Calculations on a Zn atom (bonded to 4 O; 3.17 Å from the defect) at an O vacancy (charge +2; the missing O was bonded to 4 Zn; nearest metals Zn at 2.0 Å, Zn at 2.4 Å, Zn at 2.4 Å, Zn at 2.5 Å and Zn at 3.2 Å) in amorphous In-Zn oxide (In:Zn = 1:5) with r²SCAN (remark: such values missed their lab check; a learned potential made the glass; includes a lasting rearrangement of the glass; the sign means little, as η is near 1) yield a quadrupole coupling C_Q of ⁶⁷Zn of -16.4 MHz and a field-gradient asymmetry η of 0.98.
With r2SCAN+rVV10, we obtain for the reaction BCl3(g) + H* → BCl2* + HCl(g) (exchange with a surface group; the two bonds swap partners) at a surface Ge atom on Ge(110):H (1.36 nm² cell) a length of the new B-Ge bond in the product of 2.06 Å.
Calculations on the reaction O-H* + Ru(tmm)(CO)3 → O-Ru(CO)3(tmm·H)* (Ru(tmm)(CO)3 = tricarbonyl(trimethylenemethane)ruthenium) at a full inhibitor layer of acetic acid (bound by AcOH + OH* → C2H3O2* + H2O; 3.4 per nm²) on OH-terminated amorphous SiO₂ (4.1 OH nm⁻²) (1.45 nm² cell) with ωB97M-V//r2SCAN+rVV10 (remark: not checked against measurements; one patch of a glass that a learned potential made; the slab has a lower form) yield a reaction energy (from the separated reactants to the adsorbed products) of 0.58 eV.
With PBE0-D3(BJ)//ωB97X-D3(BJ), we obtain for the gas-phase ion-pair formation e⁻ + InMe(O2CH) → InMe⁺ + O2CH⁻ + e⁻ (remark: not checked against measurements) a thermochemical threshold energy at 0 K of 6.85 eV.
With r²SCAN, we obtain for an O atom (bonded to 1 In, 1 Ga and 1 Zn; 3.22 Å from the defect) at an O vacancy holding one H (charge -1; as H on metal; the missing O was bonded to 3 In; nearest metals In at 1.9 Å, In at 2.0 Å, In at 2.2 Å, Zn at 3.0 Å and In at 3.1 Å) in amorphous InGaZnO4 (remark: not checked against measurements; a learned potential made the glass; it may ionize in a larger cell; metals trap two of the electrons, and in HSE06 such forms are almost never as stable as charge +1; without the cell's charged background, about 0.2 eV higher per unit of positive charge; with the core hole its sign may differ) an initial-state O 1s binding-energy shift (relative to its element's mean in the defect-free film) of -0.02 eV and an initial-state O 1s binding-energy shift (relative to the same atom without the defect) of -0.02 eV.
Calculations on an epitaxial Mg film lattice-matched in plane to single-layer WSe₂ with GGA-PBEsol (remark: the same calculation in r2SCAN+rVV10 missed its lab check on wetting) yield an energy per atom to add monolayer 1 from the unstrained bulk metal (negative if it wets) of 0.46 eV, an energy per atom to add monolayer 2 from the unstrained bulk metal of 0.07 eV, an energy per atom to add monolayer 3 from the unstrained bulk metal of 0.03 eV, a change in surface energy from the first monolayer, against the bulk metal of 0.80 J/m² and a binding energy per atom of the first monolayer against free atoms (positive if bound) of 1.25 eV.
Calculations on the reaction CH2CH* → C2H2* + H* on Co(0001) with rev-vdW-DF2 (remark: this method missed its lab check) yield an activation barrier from the adsorbed reactant of 0.17 eV.
With HSE06 (partly with r2SCAN force constants) + T-matrix and Boltzmann transport, we obtain for a Sb substitutional on Al in wurtzite AlN in P6₃mc (charge +2, no free-carrier scattering, 1e20 defects/cm³) (remark: the same calculation in r2SCAN missed its lab check on dopants that give free carriers; the defect's scattering is probably a little low) a lattice thermal conductivity at 300 K (perpendicular to c) of 127 W/(m K) and a lattice thermal conductivity at 300 K (along c) of 127 W/(m K).
With optB88-vdW on rev-vdW-DF2 geometries, we obtain for an ordered monolayer of the thiol C11H24OS (R-SH → RS* + ½ H2, R = 11-hydroxyundecyl) on bare W(110) (remark: not checked against measurements; a small difference, which magnifies errors) a reaction energy per added molecule (on going from 3.54 to 4.04 per nm², negative if favourable) of -3.2 eV and a reaction energy per added molecule (on going from 4.04 to 4.72 per nm², negative if favourable) of -3.5 eV.
Calculations on the gas-phase reaction Ti(MeCp)F3 → Ti(MeCp)F2 + F with ωB97M(2)//PBE0-D3(BJ) yield a bond dissociation enthalpy at 298 K of 522.4 kJ/mol.
Calculations on the reaction cyclo[C(C)CCCCHCH]* → CC(C)CHCHCC* on Ru(10-15) with r2SCAN+rVV10//rev-vdW-DF2 (remark: not checked against measurements) yield a reaction energy (each species adsorbed separately) of -0.96 eV.
With transition-state theory on ωB97M-V//r2SCAN+rVV10, we obtain for Hf(NO3)4 adsorbed on β-Si3N4(0001) with 6.0 OH and 6.0 NH per nm² (1.50 nm² cell) (remark: not checked against measurements; includes a surface proton's move; the slab has a lower form) a Arrhenius activation energy of molecular desorption (250 °C) of 1.84 eV, a log10 of the rate constant of molecular desorption in s⁻¹ (150 °C) of -2.7, a log10 of the rate constant of molecular desorption in s⁻¹ (250 °C) of 1.5, a log10 of the rate constant of molecular desorption in s⁻¹ (350 °C) of 4.3 and a log10 of the rate constant of molecular desorption in s⁻¹ (450 °C) of 6.3.